Computed values

compound  case  theory  remark  surface reaction barrier from the adsorbed reactant, E_act [eV]  apparent barrier referenced to separated reactants [eV]  activation energy of the reverse reaction starting from the adsorbed products [eV]  Ea,overall incl. desorption (largest energy increase from any state to a later one) [eV]
α-cristobalite SiO2(101) with 4.9 single silanols per nm²  reaction O-ZrCl3* + NH3 → O-ZrCl2(NH2)* + HCl (co-reactant's ligand exchange; following O-H* + ZrCl4 → O-ZrCl3* + HCl; the grafted Zr is bonded to one O and one OH of the surface), 1.63 nm² cell  ωB97M-V//r2SCAN+rVV10  r2SCAN+rVV10 missed its lab check on barriers  1.95  0.74  0.03  2.12